DFT results

DFT-r2SCAN gives V₂GaN MAX phase a ρ_calc of 6.61 g/cm³, a ΔE vs. competing phases of 7 meV/atom, a cohesive energy of 5.11 eV/atom and a DOS(E_F) of 0.68 per eV per atom.

DFT-r2SCAN gives tetragonal CoNi₄ (I4/m) a ρ_calc of 9.27 g/cm³, a ΔE vs. competing phases of 18 meV/atom, a cohesive energy of 4.64 eV/atom and a DOS(E_F) of 1.16 per eV per atom.

DFT-r2SCAN gives trigonal LiLuPt₃Be₁₃ (P3m1) a ρ_calc of 8.13 g/cm³, a ΔE vs. competing phases of 34 meV/atom and a cohesive energy of 4.49 eV/atom.

r2SCAN+rVV10 predicts that cubic La₃AlO (Pm3̄m) has a ρ_calc of 6.04 g/cm³, a ΔE vs. competing phases of -34 meV/atom, a cohesive energy of 5.34 eV/atom and a DOS(E_F) of 0.48 per eV per atom.

DFT-PBEsol gives rhombohedral LaTh₃C₂As₂ (R3̄m) a ρ_calc of 9.23 g/cm³, a ΔE vs. competing phases of 73 meV/atom and a DOS(E_F) of 0.27 per eV per atom.

DFT-r2SCAN predicts that monoclinic MgAl₂TiN₄ (Pc) has a ρ_calc of 3.34 g/cm³ and a cohesive energy of 5.62 eV/atom.

Measurements on HgBr2 (Cmc21) find a cohesive energy of 1.57 eV per atom (heats of formation). Measurements on HgBr2 (rhombic, Cmc21) find a density of 6.109 g/cm³ (298 K). DFT-r2SCAN predicts that tetragonal HgBr₂ (I4/mmm) has a ρ_calc of 4.58 g/cm³, a ΔE vs. competing phases of 124 meV/atom and a cohesive energy of 1.49 eV/atom.

r2SCAN+rVV10 predicts that AlSi4C4N (Pmn21) has a ρ_calc of 3.24 g/cm³, a ΔE vs. competing phases of 16 meV/atom and a cohesive energy of 6.44 eV/atom.

DFT-r2SCAN predicts that AgAl3 (Pm-3m) has a ρ_calc of 4.75 g/cm³, a ΔE vs. competing phases of 96 meV/atom, a cohesive energy of 3.34 eV/atom and a DOS(E_F) of 0.32 per eV per atom.

r2SCAN+rVV10 predicts that GaGeAsSe (R3m) has a ρ_calc of 4.95 g/cm³ and a cohesive energy of 3.50 eV/atom.

r2SCAN+U predicts that orthorhombic FePt₂ScO₆ (Cccm) has a ρ_calc of 8.62 g/cm³.

DFT-r2SCAN gives K2Na2HgSb2 (P42/mbc) a ρ_calc of 3.59 g/cm³ and a cohesive energy of 1.70 eV/atom.

DFT-r2SCAN predicts that monoclinic Ti₃Sn₁₁O₇ (P2₁) has a ρ_calc of 5.29 g/cm³, a ΔE vs. competing phases of 68 meV/atom, a cohesive energy of 4.82 eV/atom and a DOS(E_F) of 0.00 per eV per atom.

Measurements on Be2GeO4 (R-3) find a density of 3.868 g/cm³. DFT-r2SCAN gives monoclinic Be₂GeO₄ (P2₁/c) a ρ_calc of 3.89 g/cm³, a ΔE vs. competing phases of 55 meV/atom and a cohesive energy of 5.70 eV/atom.

DFT-r2SCAN gives cubic SrLaAlTiO₆ (F4̄3m) a ρ_calc of 5.81 g/cm³, a ΔE vs. competing phases of 12 meV/atom and a cohesive energy of 6.63 eV/atom.

When Au (Fm-3m) is measured, the cohesive energy is 87.3 kcal/mol (0 K). When Au (fc cubic, Fm-3m) is measured, the density is 19.3 g/cm³ (293 K). DFT-r2SCAN predicts that hcp Au has a ρ_calc of 18.62 g/cm³, a ΔE vs. competing phases of 4 meV/atom, a cohesive energy of 3.42 eV/atom and a DOS(E_F) of 0.28 per eV per atom.

DFT-r2SCAN predicts that hexagonal SrGa₂P₂ (P6₃/mmc) has a ρ_calc of 4.29 g/cm³, a ΔE vs. competing phases of 12 meV/atom and a cohesive energy of 3.64 eV/atom.

DFT-r2SCAN gives cubic SrTi₂SnO₆ (Fm3̄m) a ρ_calc of 5.52 g/cm³, a ΔE vs. competing phases of 99 meV/atom and a cohesive energy of 6.04 eV/atom.

DFT-r2SCAN gives tetragonal ScNbO₄ (P4̄2₁m) (non-spin-polarized) a ρ_calc of 4.71 g/cm³ and a cohesive energy of 6.97 eV/atom.

DFT-r2SCAN gives orthorhombic BaN₄ (Pnma) a ρ_calc of 3.92 g/cm³, a ΔE vs. competing phases of 64 meV/atom, a cohesive energy of 4.59 eV/atom and a DOS(E_F) of 0.36 per eV per atom.

DFT-r2SCAN gives K2U3O9 (P-3m1) a ρ_calc of 6.75 g/cm³, a ΔE vs. competing phases of 39 meV/atom, a cohesive energy of 6.32 eV/atom and a DOS(E_F) of 0.94 per eV per atom.

r2SCAN+rVV10 gives trigonal ordered PbAs₀.₂₅P₀.₇₅ (P3̄) a ρ_calc of 7.07 g/cm³, a ΔE vs. competing phases of -7 meV/atom and a cohesive energy of 3.33 eV/atom.

DFT-r2SCAN gives orthorhombic WRe₈C (Pmn2₁) a ρ_calc of 20.15 g/cm³, a ΔE vs. competing phases of 48 meV/atom, a cohesive energy of 7.58 eV/atom and a DOS(E_F) of 0.66 per eV per atom.

r2SCAN+rVV10 predicts that Au4SiSe4 (I-42m) has a ρ_calc of 8.80 g/cm³, a ΔE vs. competing phases of 67 meV/atom and a cohesive energy of 3.57 eV/atom.

DFT-r2SCAN gives rhombohedral Ca₂Cu₃Zn₈Al₆ (R3̄m) a ρ_calc of 5.29 g/cm³, a ΔE vs. competing phases of 24 meV/atom, a cohesive energy of 2.84 eV/atom and a DOS(E_F) of 0.21 per eV per atom.

DFT-r2SCAN predicts that trigonal CuNiSe₂ (P3̄m1) has a ρ_calc of 7.08 g/cm³, a ΔE vs. competing phases of 78 meV/atom, a cohesive energy of 3.62 eV/atom and a DOS(E_F) of 0.37 per eV per atom.

DFT-r2SCAN predicts that rhombohedral MoTeO₆ (R3̄) has a ρ_calc of 5.50 g/cm³ and a cohesive energy of 4.56 eV/atom.

r2SCAN+rVV10 gives orthorhombic Rb₂PbCl₂F₂ (Pnma) a ρ_calc of 4.37 g/cm³ and a cohesive energy of 3.69 eV/atom.

DFT-r2SCAN gives trigonal Al₂TeO₆ (P3̄1m) a ρ_calc of 5.53 g/cm³, a ΔE vs. competing phases of 90 meV/atom and a cohesive energy of 5.23 eV/atom.

DFT-r2SCAN gives orthorhombic ordered Cs₀.₅Rb₀.₅Bi (P2₁2₁2₁) a ρ_calc of 5.32 g/cm³, a ΔE vs. competing phases of 4 meV/atom and a cohesive energy of 2.01 eV/atom.

In the lab, Ga2O3 (R-3c) shows a density of 6.44 g/cm³ (corundum, calculated from unit cell). In the lab, Ga2O3 (C2/m) shows a cohesive energy of 4.94 eV per atom (heats of formation). DFT-r2SCAN predicts that alpha-Ga₂O₃ has a ρ_calc of 6.46 g/cm³, a ΔE vs. competing phases of 18 meV/atom and a cohesive energy of 4.91 eV/atom.

DFT-r2SCAN predicts that L21 Co₂FeSi has a ρ_calc of 7.65 g/cm³, a ΔE vs. competing phases of -44 meV/atom, a cohesive energy of 5.10 eV/atom and a DOS(E_F) of 0.17 per eV per atom.